With HSE, we obtain for Tl2GeS3 (P-1) a volume of 29 Å³ per atom.